First-principles data

With HSE06, we obtain for an O vacancy with 2 H atoms added near the interface between Al2O3 and Ge(001) (0.4 Å from the upper (001) face of Ge, interface 1, into amorphous Al2O3) (remark: one site in one model; includes a wider rearrangement of the stack; its rebonding leaves an atom further out short of a bond; not checked against measurements) a binding energy (positive if bound) relative to 2 separate atoms of interstitial H 5.8 Å into the amorphous Al2O3 (Fermi level at the VBM of Ge) of -1.18 eV.